Computed values

Task: estimate the rev-vdW-DF2 result for the decomposition of surface-bound CH2CCHCH to surface-bound CHCHCCH and hydrogen adatom on Ru(10-15) (remark: not checked against measurements).
Answer: reaction energy with each species adsorbed separately -0.29 eV

Task: estimate the RPBE//rev-vdW-DF2 result for Ta(NH2)I2* → TaI2* + NH2* on the N-terminated ε-TaN(10-11) surface (remark: this method puts whole depositions too far uphill).
Answer: reaction energy with each species adsorbed separately -0.17 eV

Task: estimate the optB88-vdW//rev-vdW-DF2 result for the reaction MoO(acac)2* → MoO(acac)* + acac* on Mo(321) (acac: acetylacetonate) (remark: this method puts whole depositions too far uphill).
Answer: reaction energy with each species adsorbed separately -1.39 eV

Q: What does r2SCAN+rVV10//rev-vdW-DF2 give for H* + RuF5* → HF* + RuF4* on Al-terminated RuAl(100) (remark: this method puts whole depositions too far uphill)?
A: The reaction energy with each species adsorbed separately is 0.00 eV.

Task: estimate the optB88-vdW//rev-vdW-DF2 result for the elementary step *OH → *H + *O on Ir(211) (remark: not checked against measurements).
Answer: reaction energy with each species adsorbed separately -0.26 eV

Q: What does optB88-vdW//r2SCAN+rVV10 give for the reaction Mo(cht)(CO)3 → Mo(cht)(CO)2* + CO (Mo(cht)(CO)3 = tricarbonyl(cycloheptatriene)molybdenum) at a full inhibitor layer of (dimethylamino)trimethylsilane (bound by SiMe3(NMe2) + H* → SiC3H9* + C2H7N; 2.8 per nm²) on amorphous SiO2 with 4.1 OH per nm² (1.45 nm² cell) (remark: not checked against measurements; a spectator ligand has slipped on or left its metal; one patch of a glass that a learned potential made; the slab has a lower form)?
A: The reaction energy to the adsorbed products, relative to the separated reactants is 1.94 eV.

Q: What does RPBE//rev-vdW-DF2 give for the reaction H2* + Cl* → HCl* + H* on Si-terminated hexagonal MoSi2(10-11) (remark: not checked against measurements)?
A: The reaction energy with each species adsorbed separately is 0.53 eV.

Q: What does r2SCAN+rVV10//rev-vdW-DF2 give for breakdown of SiCl(CH3)2 already adsorbed on tungsten (110) into SiClCH3* and CH3* (remark: not checked against measurements)?
A: The reaction energy with each species adsorbed separately is -0.26 eV.